Computed values

Q: What does HSE give for Al3Ru4W (I4/mmm, No. 139) (under uniaxial strain of -2.25% in the [100] direction, other dimensions fixed)?
A: The theoretical Eg is 0.00 eV.

Q: What does r2SCAN+D4 give for ThOHBr (R-3m, No. 166)?
A: The formation energy per atom is -2.54 eV/atom.

Task: estimate the vdW-DF3-opt2 result for Y4O (Pm-3m, No. 221).
Answer: bulk modulus 66 GPa

Task: estimate the r²SCAN result for AgZn2GaSe4 (I-42m) (+2.4% uniaxial strain along [110]).
Answer: elastic strain energy 2.765 meV per atom and uniaxial stress σ (positive in tension) 1.546 GPa

Task: estimate the GGA-PBEsol result for WLa2N4 (Fddd, No. 70).
Answer: formation energy per atom -1.26 eV/atom

Q: What does B1WC give for In4Sb3P (Cm, No. 8) (constrained to the In4As3P lattice)?
A: The theoretical lowest direct bandgap is 0.982 eV.

Task: estimate the DFT-LDA result for HgLiNaF6 (P312, No. 149).
Answer: formation energy per atom -2.03 eV/atom

Q: What does vdW-DF-C09 give for VCa5O6 (C2/m, No. 12) ([010] axis strained uniaxially by -1%) (remark: not the ground state)?
A: The net magnetic moment μ is 0.25 Bohr magnetons per atom.

Task: estimate the rSCAN result for SrCaF2 (R-3m) (remark: doubtful).
Answer: mean magnitude of the group velocity on the Fermi surface 2.852 10⁵ m/s

Task: estimate the HSE result for MoWO6 (R3m, No. 160) (pressure: 6 GPa).
Answer: volumetric strain -3.772 %

Q: What does HSE give for RuNb2 (I4/mmm, No. 139)?
A: The DOS within ~0.2 eV of EF is 0.503 states/eV per atom and the mean magnitude of the group velocity on the Fermi surface is 5.764 10⁵ m/s.

Task: estimate the HSE12 result for CuRh2Hf (P4/mmm, No. 123).
Answer: frequency of the lowest Γ-point optical mode (negative values denote imaginary frequencies) 119.5 cm-1

Q: What does MGGAC give for H2AlBr5 (P1, No. 1) (remark: doubtful)?
A: The harmonic mean of the directional hole effective masses is 4.170 m_0.

Q: What does GGA-PBEsol give for TlHfS2Cl (P21/m) (+3% uniaxial strain along [010])?
A: The elastic strain energy is 5.502 meV per atom and the uniaxial stress σ (positive in tension) is 2.277 GPa.

Task: estimate the r²SCAN result for Y3TeS2 (P-3m1, No. 164).
Answer: product of resistivity and electron mean free path along the c direction 20.16 10⁻¹⁶ Ω m²

Q: What does GGA-PBEsol give for LiMg3Sc4Pt4 (P-1)?
A: The bulk modulus is 103 GPa.

Task: estimate the PET-MAD-S 1.6 (machine-learned potential) result for AlGa5In2P8 (P3m1, No. 156).
Answer: elastic modulus C44 35.44 GPa, ν (Hill average) 0.259, calculated Vickers hardness (empirical relation) 6.575 GPa, aggregate compressional wave velocity VP 5.717 km/s, polycrystalline shear wave velocity 3.262 km/s and Debye temperature derived from elastic moduli 387.3 K

Task: estimate the r2SCAN+D3(BJ)-ATM result for KAlSnO4 (I-4).
Answer: frequency of the lowest Γ-point optical mode (negative values denote imaginary frequencies) 103.5 cm-1, average high-frequency dielectric constant 2.629, directionally averaged long-wavelength refractive index 1.621 and double refraction (ne − no) -0.015

Q: What does GGA-PBEsol give for WRbF6 (R-3, No. 148) (constrained to the RbCrF6 lattice) (remark: doubtful: the cells may be in different spin or electronic states, so their differences needn't come from the stated change)?
A: The frequency of the lowest Γ-point optical mode (negative values denote imaginary frequencies) is 71.58 cm-1.

Task: estimate the HSE result for CuV5 (Cmmm, No. 65) (remark: without LO-TO splitting).
Answer: highest Γ-point phonon frequency 315 cm-1

Task: estimate the optB86b-vdW result for K2ScSbTe2S2 (P2/m).
Answer: harmonic mean of the directional hole effective masses 0.407 m_0

Task: estimate the r2SCAN+SOC result for Zn2Cu2MgSr (P-3m1, No. 164).
Answer: DOS within ~0.2 eV of EF 0.429 states/eV per atom

In the lab, La2Te3 (Th3P4 type, I-43d) shows a Debye temperature of 190 K (calorimetric, from heat capacity at 70 K).
Q: What does PET-MAD-S 1.6 (machine-learned potential) give for La2Te3 (R-3c, No. 167)?
A: The elastic modulus C44 is 27.84 GPa, the ν (Hill average) is 0.299, the aggregate compressional wave velocity VP is 3.602 km/s, the polycrystalline shear wave velocity is 1.928 km/s and the Debye temperature derived from elastic moduli is 185.3 K.

Task: estimate the r²SCAN result for ZnK2SiS4 (I-4, No. 82) (remark: doubtful).
Answer: harmonic mean of the directional hole effective masses 1.285 m_0